According to r2SCAN+rVV10, tricarbonyl(trimethylenemethane)ruthenium adsorbed on a full inhibitor layer of isopropanol (bound by iPrOH → C3H7O* + ½ H2; 3.4 per nm²), less one molecule per cell, on bare (111) face of copper (supercell area of 1.48 nm²) (remark: not checked against measurements; it binds more strongly between the inhibitors; the inhibitors move aside, over an unknown barrier) has a molecular adsorption energy (negative if bound) of -0.36 eV.
According to optB88-vdW//r2SCAN+rVV10, the reaction N-H* + RuCp2 → N-Ru(C5H5)* + CpH (RuCp2 = bis(cyclopentadienyl)ruthenium) on (101) surface of α-cristobalite SiO2 at a coverage of 4.9 NH2 nm⁻² (supercell area of 1.63 nm²) (remark: r2SCAN+rVV10 missed its lab check on barriers; a higher saddle may lie on the way; the slab has a lower form; the surface is metastable, as it has a lower form) has an activation barrier from the adsorbed state of 2.40 eV and a transition-state energy referenced to the reactants at infinite separation of 1.47 eV.
At the optB88-vdW//r2SCAN+rVV10 level, tetrakis(dimethylamido)hafnium adsorbed on a full inhibitor layer of aniline (bound by aniline → C6H6N* + ½ H2; 4.0 per nm²) on Ru(0001), with a quarter layer of O in hcp hollows (2×2) (1.76 nm² cell) (remark: not checked against measurements) shows a molecular adsorption energy (negative if bound) of -0.88 eV.
At the rev-vdW-DF2//r2SCAN+rVV10 level, the reaction Ru(cymene)(chd·H)* + H2 → RuH(cymene)(chd·H)* + H* (with that H on an atom that held the fragment) on amorphous Si3N4 with 4.3 NH2 and 4.3 NH per nm², carrying the product of N-H* + Ru(cymene)(chd) → N-Ru(cymene)(chd·H)* (supercell area of 1.16 nm²) (remark: not checked against measurements; a lower path may exist; its edge-sharing tetrahedra may be unusually reactive; one patch of a glass that a learned potential made; the reference surface relaxed to a lower form; the slab has a lower form; the surface rearranged as it relaxed) shows an activation barrier from the adsorbed state of 1.09 eV and a transition-state energy referenced to the reactants at infinite separation of 0.98 eV.
According to RPBE//r2SCAN+rVV10, an inhibitor layer of (tert-butyl)(dimethylamino)dimethylsilane (bound by SiMe2(tBu)(NMe2) → SiC8H20N* + ½ H2) on bare (110) face of tungsten (supercell area of 1.48 nm²) (remark: r2SCAN+rVV10 missed its lab check on layers' densities and losses; its electronic state is in doubt) has an areal density at saturation (limit: no sites left, or further molecules bound more than 0.9 eV less strongly than the first) of 2.0 molecules per nm².
According to optB88-vdW//r2SCAN+rVV10, the reaction MoCl5 → MoCl4* + Cl* at a full inhibitor layer of butyltrihydroxysilane (bound by Si(nBu)(OH)3 → SiC4H11O3* + ½ H2; 5.2 per nm²), less one molecule per cell, on bare (110) face of molybdenum (supercell area of 1.54 nm²) (remark: not checked against measurements; the reference layer relaxed to a lower form; the top is only an upper limit; the top may be a constrained point on the way into the layer) has a transition-state energy referenced to the reactants at infinite separation of -0.21 eV.
According to transition-state theory on optB88-vdW//r2SCAN+rVV10, the reaction Ge-H* + MoCl5 → Ge-MoCl4* + HCl on Ge(100)-(2×1), with one H on each dimer atom (1.28 nm² cell, gas at 10 Pa) (remark: r2SCAN+rVV10 missed its lab check on sticking probabilities) has a decadic logarithm of the reverse reaction rate constant, k in s⁻¹, at 250 °C of 9.0 and a log10 of the reactive sticking coefficient at 250 °C of -0.1.
At the transition-state theory on HSE06-D3(BJ)//r2SCAN+rVV10 level, tris(methylcyclopentadienyl)yttrium adsorbed on a full inhibitor layer of aniline (bound by aniline + OH* → C6H6N* + H2O; 4.2 per nm²), less one molecule per cell, on OH-terminated amorphous HfO2 (6.7 OH nm⁻²) (supercell area of 1.19 nm²) (remark: not checked against measurements; one patch of a glass that a learned potential made; with estimated vibrations) shows an activation energy for molecular desorption from the Arrhenius equation at 250 °C of 0.91 eV, a log10 of the rate coefficient for molecular desorption in s⁻¹ at 150 °C of 7.4, a log10 of the rate coefficient for molecular desorption in s⁻¹ at 250 °C of 9.5 and a log10 of the rate coefficient for molecular desorption in s⁻¹ at 350 °C of 10.9.
According to r2SCAN+rVV10, the reaction [C6H5N]H* + Mn(iPr-amd)2 → [C6H5N]Mn(iPr-amd)* + HiPr-amd (Mn(iPr-amd)2 = bis(N,N'-diisopropylacetamidinato)manganese) at a full inhibitor layer of aniline (bound by aniline → C6H6N* + ½ H2; 4.5 per nm²), less one molecule per cell, on clean TiN(100) (supercell area of 1.78 nm²) (remark: an unconfirmed saddle) has a qB(reacting H, TS) from Bader charge analysis of 0.48 e and a qB(reacting Mn, TS) from Bader charge analysis of 1.38 e.
According to transition-state theory on rev-vdW-DF2//r2SCAN+rVV10 (no better than guessing on published processes), the initial uptake of tetrakis(tert-butoxo)hafnium with no inhibitor on Cu(111) (clean) vs. a-Si3N4 (4.3 F per nm², 4.3 NH per nm²) (precursor partial pressure 10 Pa) (remark: this method missed its lab check on sticking probabilities; first steps on ideal surfaces, not a film's selectivity; one patch of a glass that a learned potential made; the limits are for a further step that takes 1 s or no time; the slab has a lower form; this approach missed its lab check on selectivity) has a lower bound on log10[r(Cu(111))/r(fluorinated Si3N4)] at 250 °C of -1.5, a lower bound on log10[r(Cu(111))/r(fluorinated Si3N4)] at 350 °C of -2.9, an upper limit of log10[r(Cu(111))/r(F-terminated Si3N4)] at 250 °C of 1.4 and an upper limit of log10[r(Cu(111))/r(F-terminated Si3N4)] at 350 °C of 1.3.
According to HSE06-D3(BJ)//r2SCAN+rVV10, (cyclopentadienyl)tris(dimethylamido)hafnium adsorbed on hydroxylated hexagonal La2O3(0001), with 10.0 OH per nm² (1.20 nm² cell) (remark: not checked against measurements; includes a rearrangement of the surface; the slab has a lower form; the surface has many forms, and lower ones may exist) has a molecular adsorption energy (negative if bound) of -1.61 eV.
According to transition-state theory on r2SCAN+rVV10, the reaction CoCp2 → Co(C5H5)* + C5H5* (CoCp2 = bis(cyclopentadienyl)cobalt) at a full inhibitor layer of butanethiol (bound by BuSH → C4H9S* + ½ H2; 6.1 per nm²) on bare Co(0001) (1.47 nm² cell, gas at 10 Pa) (remark: not checked against measurements; a surface atom is drawn up, over an unknown barrier; from a constrained structure, not a true saddle; the final products' energy is unknown; with estimated vibrations) has a log10 of the site-normalised net rate (s⁻¹) at 150 °C, parallel reactions not considered of -48.6, a log10 of the site-normalised net rate (s⁻¹) at 250 °C, parallel reactions not considered of -39.5 and a log10 of the site-normalised net rate (s⁻¹) at 350 °C, parallel reactions not considered of -33.4.
At the transition-state theory on ωB97M-V//r2SCAN+rVV10 level, the reaction RuEt(CO)2* + H2 → RuH(CO)2* + C2H6 on hydroxylated monoclinic ZrO2(-111), with 4.5 bridging OH per nm², carrying the product of O-H* + RuCpEt(CO)2 → O-RuEt(CO)2* + CpH (1.33 nm² cell, gas at 10 Pa) (remark: not checked against measurements; a higher saddle may lie on the way; the reference surface relaxed to a lower form) shows a log10 of the site-normalised net rate (s⁻¹) at 150 °C, parallel reactions not considered of -3.9, a log10 of the site-normalised net rate (s⁻¹) at 250 °C, parallel reactions not considered of -2.8, a log10 of the site-normalised net rate (s⁻¹) at 350 °C, parallel reactions not considered of -2.0 and a log10 of the site-normalised net rate (s⁻¹) at 450 °C, parallel reactions not considered of -1.4.
According to transition-state theory on optB88-vdW//r2SCAN+rVV10, the reaction aniline → C6H6N* + H* (by C-H scission, on the surface's metal atoms) on distorted cubic TaN(100), bare (A = 1.54 nm², P = 10 Pa) (remark: r2SCAN+rVV10 missed its lab check on sticking probabilities; a structure isn't fully relaxed; assumes that the H is carried off; its electronic state is in doubt; the ideal slab's distortion is peculiar to this cell) has a log10 of the site-normalised net rate (s⁻¹) at 150 °C, parallel reactions not considered of -0.6, a log10 of the site-normalised net rate (s⁻¹) at 250 °C, parallel reactions not considered of 2.2, a log10 of the site-normalised net rate (s⁻¹) at 350 °C, parallel reactions not considered of 3.8 and a log10 of the site-normalised net rate (s⁻¹) at 450 °C, parallel reactions not considered of 4.2.
At the transition-state theory on optB88-vdW//r2SCAN+rVV10 level, bis(ethylcyclopentadienyl)ruthenium adsorbed on a full inhibitor layer of (dimethylamino)trimethylsilane (bound by SiMe3(NMe2) → SiC5H14N* + ½ H2; 1.9 per nm²), less one molecule per cell, on bare (111) face of iridium (supercell area of 1.59 nm²) (remark: not checked against measurements; with estimated vibrations) shows an activation energy for molecular desorption from the Arrhenius equation at 250 °C of 1.33 eV, a log10 of the rate coefficient for molecular desorption in s⁻¹ at 150 °C of 2.4, a log10 of the rate coefficient for molecular desorption in s⁻¹ at 250 °C of 5.5 and a log10 of the rate coefficient for molecular desorption in s⁻¹ at 350 °C of 7.5.
According to HSE06-D3(BJ)//r2SCAN+rVV10, the reaction Ru(dmpd)* + H2 → RuH(dmpd)* + H* (with that H on an atom that held the fragment) on non-crystalline Ta2O5 (OH coverage 4.7 nm⁻²) carrying the O-Ru(dmpd)* fragment of O-H* + Ru(dmpd)2 → O-Ru(dmpd)* + Hdmpd (supercell area of 1.27 nm²) (remark: not checked against measurements; one patch of a glass that a learned potential made; the precursor's own reaction is doubtful; the slab has a lower form) has an energy change of reaction from isolated reactants to adsorbed products of 0.61 eV.
At the transition-state theory on optB88-vdW//r2SCAN+rVV10 level, the reaction MoCl5 → MoCl4* + Cl* at a full inhibitor layer of aniline (bound by aniline + OH* → C6H6N* + H2O; 4.9 per nm²), less one molecule per cell, on ZnO(0001) (wurtzite, hydroxylated, bridging OH 5.6/nm²) (A = 1.44 nm², P = 10 Pa) (remark: not checked against measurements; from a constrained structure, not a true saddle; in the adsorbed product the ligand only bridges to the surface; other bonds change too; the inhibitors move aside, over an unknown barrier; the polar slab has an unscreened field; the top may be a constrained point on the way into the layer; the top of the way in, as none of the reaction's own was located; with estimated vibrations) shows a decadic logarithm of the reverse reaction rate constant, k in s⁻¹, at 400 °C of 9.9.
According to transition-state theory on rev-vdW-DF2//r2SCAN+rVV10, MoF6 adsorbed on rutile SnO2(110) terminated by 4.7 terminal and 4.7 bridging OH groups per nm² (A = 1.29 nm², P = 10 Pa) (remark: not checked against measurements; includes a surface proton's move; sensitive to the slab's thickness) has a base-10 logarithm of the equilibrium fractional coverage of the intact adsorbate at 250 °C, without reactions of -5.6.
At the r2SCAN+rVV10 level, tetrakis(dimethylamido)hafnium adsorbed on a full inhibitor layer of 3-hexyne (bound by hexyne + H* → C6H11*; 2.7 per nm²), less one molecule per cell, on amorphous MoO3 slab with a surface OH density of 4.1 per nm², modeling the native oxide on molybdenum (supercell area of 1.46 nm²) (remark: one patch of a glass that a learned potential made) shows a closest H···O contact, H of the molecule to O of the surface of 2.21 Å, an elevation of the precursor's Hf above the highest non-hydrogen atom of the undisturbed layer of 0.9 Å and a net QTAIM (Bader) charge of the adsorbed species of 0.30 e.
According to transition-state theory on rev-vdW-DF2//r2SCAN+rVV10, HfCl4 adsorbed on Si0.5Ge0.5(100) with Si–Ge dimers each carrying OH on the Si and H on the Ge, the OH alternating sides along the row (supercell area of 1.22 nm²) (remark: not checked against measurements; one random arrangement of the alloy) has an activation energy for molecular desorption from the Arrhenius equation at 250 °C of 0.94 eV, a log10 of the rate coefficient for molecular desorption in s⁻¹ at 150 °C of 5.9, a log10 of the rate coefficient for molecular desorption in s⁻¹ at 250 °C of 8.1, a log10 of the rate coefficient for molecular desorption in s⁻¹ at 350 °C of 9.5 and a log10 of the rate coefficient for molecular desorption in s⁻¹ at 450 °C of 10.6.
According to r2SCAN+rVV10, the reaction Ru(tmm)(CO)3 → C7H5O3Ru* + H* (by C-H scission, and then H2O leaves to the gas; Ru(tmm)(CO)3 = tricarbonyl(trimethylenemethane)ruthenium) at a full inhibitor layer of butanethiol (bound by BuSH + OH* → C4H9S* + H2O; 5.7 per nm²), less one molecule per cell, on wz-CoO(0001) with 5.7 bridging OH nm⁻², as a model of the native oxide on cobalt (supercell area of 1.40 nm²) (remark: not checked against measurements) has an energy change of reaction from isolated reactants to adsorbed products of 1.83 eV and an overall reaction energy, separated reactants to separated products of 2.19 eV.